First-principles data

crystal, symmetry, case, method, remark, result
a-InZnO (In:Zn = 2:1), -, "Zn atom (bonded to 4 O; to 5 O without the defect; 2.29 Å from the defect) at an O vacancy holding two H (charge 0; as two H on metals; the missing O was bonded to 2 In and 2 Zn; nearest metals In at 2.1 Å, Zn at 2.2 Å, Zn at 2.3 Å, In at 2.3 Å and Zn at 3.3 Å)", DFT-r2SCAN, such values missed their lab check; a learned potential made the glass, ⁶⁷Zn NQCC (C_Q) 25.1 MHz; electric-field-gradient (EFG) asymmetry η 0.42
low-density a-InGaZnO4 model with ρ = 4.75 g·cm⁻³, -, "O atom (bonded to 2 In and 2 Ga; 3.17 Å from the defect) at an O vacancy holding one H (charge +1; as H on metal; the missing O was bonded to 1 In, 1 Ga and 1 Zn; nearest metals Zn at 1.8 Å, Ga at 2.2 Å, In at 2.2 Å, Ga at 3.2 Å and Zn at 3.7 Å)", DFT-r2SCAN, "not checked against measurements; a learned potential made the glass; without the cell's charged background, about 0.2 eV higher per unit of positive charge; with the core hole its sign may differ", "O 1s XPS binding energy shift (initial-state approximation) referenced to the mean of all O sites in the defect-free film 0.38 eV; O 1s binding energy shift in the initial-state approximation, relative to the same atom without the defect 0.03 eV"
clean (110) facet of W, -, "tricarbonyl(1,3-cyclohexadiene)ruthenium adsorbed, cell footprint 1.13 nm², gas pressure set to 10 Pa", transition-state theory on optB88-vdW//r2SCAN+rVV10, not checked against measurements, "lg θeq for molecular adsorption at 250 °C, with no reactions considered 0.0"
an isolated pair of neutral K atoms, -, "lowest electronic state found, spin-unrestricted", scalar-relativistic r2SCAN, -, net number of unpaired spins at a separation of 1.5 Å 0.00; net number of unpaired spins at a separation of 1.6 Å 0.00; net number of unpaired spins at a separation of 1.8 Å 0.00; net number of unpaired spins at a separation of 2 Å 0.00; net number of unpaired spins at a separation of 2.2 Å 0.00; net number of unpaired spins at a separation of 2.4 Å 0.00
"cyclo[CH2CH2CHCHCH](ads) on TaSi2(10-12), Si-terminated", -, -, rev-vdW-DF2, -, "d_min(C–Ta), adsorbate C to surface Ta 2.24 Å; d_min(C–Si), adsorbate C to surface Si 1.91 Å; maximum C-C bond length within the adsorbate 1.57 Å"
Y4C5, "Pbam, orthorhombic", "r2SCAN-relaxed structure, c < a < b", DFT-r2SCAN, -, Sharvin conductance per unit area through the (111) plane 0.392 ×10¹⁵ S/m²
amorphous Al2O3 with 7.2 OH per nm², -, "reaction OH* + benzotriazole → C6H4N3* + H2O, 1.11 nm² cell", HSE06-D3(BJ)//r2SCAN+rVV10, r2SCAN+rVV10 missed its lab check on barriers; a higher saddle may lie on the way; includes a surface proton's move; one patch of a glass that a learned potential made; other bonds change too; the slab has a lower form, energy barrier with respect to the adsorbed state 0.54 eV
amorphous Si3N4 with 4.3 NH2 and 4.3 NH per nm², -, "reaction N-H* + HfCl4 → N-HfCl3* + HCl at a full inhibitor layer of pivalic acid (bound by tBuCOOH + NH2* → C5H9O2* + NH3; 3.4 per nm²), 1.16 nm² cell, gas at 10 Pa", transition-state theory on ωB97M-V//r2SCAN+rVV10, "not checked against measurements; from a constrained structure, not a true saddle; its edge-sharing tetrahedra may be unusually reactive; one patch of a glass that a learned potential made; the slab has a lower form; with estimated vibrations", "Arrhenius activation energy of the reaction from the adsorbed state at 250 °C 3.12 eV; log k (base 10, k in s⁻¹) for the surface reaction from the adsorbed state at 250 °C -19.3; base-10 logarithm of the reactive sticking coefficient, 250 °C -32.6"